Calculated properties

formula & space group & system & theory & remark & result \\
\hline
hydroxylated monoclinic HfO2(001), with 7.6 bridging OH per nm² & - & F atom (bonded to Si; F-Si 1.64 Å) of intact adsorbed SiF4, coverage 0.95 per nm² & PBEsol ΔSCF on r2SCAN+rVV10 geometries & not checked against measurements & F 1s core-level shift (CLS) from the line of F bound to Si in gas-phase SiF₄ -3.91 eV \\
clean wurtzite ZnO(101̄0) surface & - & recoil ejection of O from the surface, kick 25° from the outward normal at a random open azimuth to the O atom, which has 3 O-Zn bonds to the surface and is outermost, 1.34 nm² cell at 0 K & r2SCAN & not checked against measurements & ΔE for removal of neutral O to infinity (all atoms frozen) 6.25 eV \\
luzonite-type Ga₀.₇₅Al₀.₂₅As & - & Ca(Al) center, an ordered alloy & HSE06 & not converged with the cell's size; not checked against measurements & emission linewidth at 300 K for electron capture by the 0 charge state 0.26 eV \\
Si on C's site near the interface of nitrided SiO2 on 4H-SiC(11-20) & - & 5.3 Å into the 4H-SiC from interface 2, at a site bonded to 4 Si & HISS & one site in one model; shallow levels aren't counted & equilibrium defect charge at E_F − E_V = 0, referenced to the 4H-SiC valence band 1 e; equilibrium defect charge with E_F aligned to the bottom of the conduction band of 4H-SiC 0.00 e \\
α-Al2O3 & R-3c & Mg on Al's site next to interstitial H, net spin 0 μB at charge 0 and 1 μB at charge -1, in a metastable form at charge 0 & r2SCAN & one charge is never the lowest (negative U); one vibration describes it poorly; from an extrapolated curve; such barriers missed their lab check, and real ones can be far lower & classical barrier for electron capture at charge state 0 (configuration-coordinate diagram) 0.62 eV; nonradiative electron capture barrier in the Marcus approximation, charge state 0 before capture 0.33 eV \\
a free-standing (10-10) film of 10 cation layers cut from α (corundum, R-3c) Ga2O3 & - & indexed on a 5.0 × 5.0 × 13.4 Å cell, with 7 H2O taken up on each face per 67 Å² cell & r2SCAN+rVV10 & not checked against measurements; some molecules are loosely bound and turn easily; sensitive to the arrangement of H & magnitude of the vacuum-level step across the film 0.79 eV \\
amorphous Ga-Zn oxide (Ga:Zn = 5:1) & - & Ga atom (neighbours O at 1.85, 1.85, 1.86 and 1.87 Å; nearest metal Ga at 3.06 Å; 4.67 Å from the defect) at an O vacancy with one H 2.3 Å away (charge 0; as H on metal; the missing O was bonded to 3 Ga; the metals nearest to the vacant site are Ga at 1.8 Å, Ga at 2.0 Å, Ga at 2.2 Å, Ga at 3.1 Å and Zn at 3.4 Å) & LAK on r2SCAN geometries & not checked against measurements; a learned potential made the glass; the isotropic part lacks core polarization; this form is never the stable one in HSE06 & isotropic hyperfine coupling a_iso of gallium-69 52.4 MHz; ⁶⁹Ga hyperfine tensor principal component with the smallest absolute value 49.8 MHz; principal ⁶⁹Ga hyperfine coupling constant of intermediate magnitude 50.3 MHz; ⁶⁹Ga hyperfine tensor eigenvalue of greatest magnitude 57.3 MHz \\
adsorbate-free β-Si₃N₄(0001) & - & Si atom (in C2H7Si; bonded to H and 2 C, and to N of the surface) of reacted SiHMe3 (split into C2H7Si (on N and Si) and CH3 (on Si)), coverage 0.67 per nm² & r2SCAN ΔSCF on r2SCAN+rVV10 geometries & not checked against measurements; the surface is metastable, as it has a lower form; other products may be lower & core-level Si 2p3/2 binding-energy shift (relative to Si bonded to H and 3 C in gaseous SiHMe3) 1.31 eV; initial-state part of the Si 2p3/2 shift (relative to Si bonded to H and 3 C in gaseous SiHMe3) 2.79 eV; final-state (screening) part of the Si 2p3/2 shift (relative to Si bonded to H and 3 C in gaseous SiHMe3) -1.48 eV \\
hydroxylated α-cristobalite SiO₂(101) (single silanols, 4.9 OH/nm²) & - & Hf atom (in C8H19HfN2O2; bonded to 2 N and 2 O, and to 2 O of the surface) of the adsorbed product of the step O-Hf(NEtMe)3* + AcOH → O-Hf(NEtMe)2(OAc)* + HNEtMe (earlier: Hf(NEtMe)4 binds at O-H and loses NEtMe as HNEtMe), coverage 0.61 per nm² & HSE06 ΔSCF on r2SCAN+rVV10 geometries & not checked against measurements; the product may have lower forms; less sure for a transition metal in a compound & ΔE_B(Hf 4f7/2) relative to Hf with 4 N nearest neighbors in gas-phase Hf(NEtMe)4 1.01 eV \\
amorphous In-Zn oxide (In:Zn = 2:1) & - & O atom (of a hydroxyl; neighbours Zn at 1.93 Å (which has 4 O), Zn at 2.19 Å (5 O), In at 2.44 Å (6 O); H at 0.986 Å; 0.99 Å from the defect) at interstitial H (charge -1; as a hydroxyl; nearest metals Zn at 2.5 Å, Zn at 2.6 Å, In at 2.7 Å, In at 2.8 Å and In at 2.9 Å) & HSE06 ΔSCF on r2SCAN geometries & a learned potential made the glass; metals trap two of the electrons, and in HSE06 such forms are almost never as stable as charge +1; includes a lasting rearrangement of the glass; without the cell's charged background, about 0.2 eV higher per unit of positive charge & O 1s core-level shift (CLS) from the mean O binding energy in the pristine film 0.50 eV \\
N vacancy decorated with 2 H atoms in the interfacial region of Si₃N₄ on Si(001) & - & 3.7 Å into the amorphous Si3N4 from interface 1 & r2SCAN & one site in one model; one charge is only metastable; the passivant doesn't stay bonded at the defect; the same calculation in HSE06 missed its lab check & thermodynamic transition level ε(+1/0) relative to the Si valence band maximum 1.32 eV \\
hydrolysis of the Cd–Se bond in the CdSe cluster model Cd(OH)(H₂O)₂-SeH by H2O in aqueous solution & - & 3 further explicit waters, in pure water, hydrolysis & r2SCAN-D4/SMD//B3LYP-D4 & this method missed its lab check; the metal has fewer neighbors than in many solids, so may react far more easily than its film; the metal may hold too few waters; ωB97M-V's barriers on metals are below measured ones & Gibbs free energy barrier at 25 °C (largest rise from the reactants or any preceding minimum) 56.5 kJ mol⁻¹; common logarithm of the transition-state theory (TST) rate per bond per second in pure water at 25 °C 2.9 \\
zinc-blende GaAs & No. 216 & V(Ga)–Si(As) complex, charge -1, spin 1/2, about Cs symmetry, nucleus: As with 4 Ga at 2.45 to 2.47 Å, 3.99 Å from the atom with the most spin, mean of 2 alike & HSE06 & this charge is never the stable one & ⁷⁵As NQCC 16.1 MHz; asymmetry parameter η 0.20; spin density integrated over the atom's Voronoi cell 0.043 electrons; net s-electron spin within the atom's projector augmented-wave sphere 0.002 electrons; atomic p spin population ρ_p (PAW sphere) 0.024 electrons \\
conversion of surface-bound (CH₃)₃CNH₂ to surface-bound CH₃C(CH₂)(CH₃)NH₂ and one H adatom on Mo(110) with acac preadsorbed at an areal density of 2.3 nm⁻² & - & 1.75 nm² cell, acac: acetylacetonate & harmonic transition-state theory on optB88-vdW//rev-vdW-DF2 & the same calculation in rev-vdW-DF2 missed its lab check on clean surfaces' barriers; the layer has a lower arrangement that the search missed; any barrier to entering the layer is left out; may be too fast, as any rise to the separated fragments isn't counted & log10(reaction probability per collision from the gas) at 300 °C, site blocking by the layer ignored -3.1 \\
cubic diamond (C) & - & Mg(C)–Ge(C) complex, net spin 1 μB at charge -1 and 0 μB at charge -2 & DD-r2SCAN & it has rearranged away from the named sites; the pair isn't bound at some charges; such barriers missed their lab check, and real ones can be far lower & classical barrier for electron capture at charge state -1 (configuration-coordinate diagram) 0.00 eV; nonradiative electron capture barrier in the Marcus approximation, charge state -1 before capture 0.01 eV \\
interstitial O near the interface of amorphous Al2O3 on amorphous In3GaZn2O8 & - & 3.4 Å into the amorphous In3GaZn2O8 from interface 2, bonded to 1 In + 1 O + 1 Zn at charge 0, bonded to 1 In + 2 Zn at charge -2 & r2SCAN & one site in one model; a metastable level in HSE06; the glass itself may hold the carrier; the defect moves or rebonds away from this site; not converged with the cell's size; its depth differs with its charge; the same calculation in HSE06 missed its lab check & (-1/-2) charge transition level above the VBM of amorphous In₃GaZn₂O₈ 0.06 eV \\
Al(C₂H₅)I₂ adsorbed on Al-terminated D023-ZrAl₃(110) & - & - & optB88-vdW//rev-vdW-DF2 & the same calculation in rev-vdW-DF2 missed its lab check; some starts fell apart, so it may be short-lived & ΔE_ads (negative for stable adsorption) -2.18 eV; formation energy relative to Al(s), CH₄(g), HI(g) and H₂(g) -2.94 eV \\
Bi_B–V_N complex in free-standing monolayer h-BN & - & - & HSE06 & such sites, shapes and spins missed their lab check & net spin magnetic moment (q = -1) 0.0 Bohr magnetons; Bi–B bond length to the nearest neighbor (q = -1) 2.32 Å; Bader net charge on bismuth in charge state -1 0.79 e \\
(110)-oriented germanium in which every top surface atom carries one F atom & - & etch step (*Ge)GeF3 + H2O(g) → *GeH + GeF3(OH)(g) (H2O breaking the last Ge-Ge back bond; once the site has reacted with 2 F2), 1.36 nm² cell & HSE06-D3(BJ)//r2SCAN+rVV10 with a ωB97M-V cluster correction & not checked against measurements & energy of adsorption before reaction (negative = favourable) -0.67 eV \\
cyclo[CH₂CH₂CH₂CH₂CH₂]* on Al/Cu-terminated η2 CuAl (001) (cell axes b < c < a) & - & - & detailed balance with unit sticking on rev-vdW-DF2 & this method missed its lab check on binding energies & base-10 logarithm of the desorption rate constant in s⁻¹ at 200 °C 11.5; base-10 logarithm of the desorption rate constant in s⁻¹ at 300 °C 12.1; base-10 logarithm of the desorption rate constant in s⁻¹ at 400 °C 12.5 \\
amorphous gallium zinc oxide with an atomic Ga:Zn ratio of 1:1 & - & Zn atom (bonded to 4 O; 3.64 Å from the defect) at interstitial H (charge +1; as a hydroxyl; nearest metals Ga at 2.4 Å, Ga at 2.4 Å, Zn at 2.5 Å, Zn at 2.6 Å and Zn at 2.9 Å) & LAK on r2SCAN geometries & such values missed their lab check; a learned potential made the glass & ⁶⁷Zn NMR quadrupolar coupling parameter C_Q 33.3 MHz \\
oxygen vacancy in amorphous mixed In–Zn oxide, metal ratio In:Zn = 1:1 & - & 162-atom sample no. 4 & HSE06 + transition-state theory with r2SCAN prefactors & a learned potential made the glass; not checked against measurements & log10 D_0 (cm²/s), q = +2, 100–400 °C -1.8 \\
cubic IrAl & No. 221 & Cd(Al) center & PBEsol on r2SCAN geometries & not checked against measurements & solution energy of Cd relative to bulk Cd and bulk Al 2.35 eV \\
amorphous indium gallium oxide with an atomic In:Ga ratio of 1:2 & - & O atom (bonded to 2 In and 1 Ga; to 1 In and 2 Ga without the defect; 2.57 Å from the defect) at an O vacancy holding one H (charge -1; as H on metal; the missing O was bonded to 3 Ga; nearest metals Ga at 1.9 Å, Ga at 2.2 Å, Ga at 2.5 Å, Ga at 2.5 Å and Ga at 2.9 Å) & HSE06 on r2SCAN geometries & such values missed their lab check; a learned potential made the glass; metals trap two of the electrons, and in HSE06 such forms are almost never as stable as charge +1; includes a lasting rearrangement of the glass; the sign means little, as η is near 1 & ¹⁷O quadrupolar coupling constant C_Q 3.54 MHz \\